Compound & Method & Remark & Result \\
\hline
MoSe$_2$ monolayer/a-Ti$_{0.6}$Si$_{0.4}$O$_2$ interface & dielectric-dependent PBE0 & a learned potential made the glass; this method failed its lab check & calculated forbidden gap width of the dielectric 6.119 eV \\
In0.5625Al0.4375As0.4375P0.5625/InP on InP(110) & HSE06 + spin-orbit coupling & - & conduction band offset of InP with respect to In$_{0.5625}$Al$_{0.4375}$As$_{0.4375}$P$_{0.5625}$ -0.275 eV; valence band offset of In$_{0.5625}$Al$_{0.4375}$As$_{0.4375}$P$_{0.5625}$ with respect to InP 0.070 eV; calculated band gap E$_g$ of In$_{0.5625}$Al$_{0.4375}$As$_{0.4375}$P$_{0.5625}$ 1.590 eV; calculated band gap E$_g$ of InP 1.384 eV \\